Crystal; Space group; Method; Remark; ΔH_mix relative to InSe (R3m) and InS (R3m) [meV/atom]
ordered InSe0.25S0.75; R3m; PBE+D3(BJ); doubtful: the cell and its end members may not have kept one structure; 4.624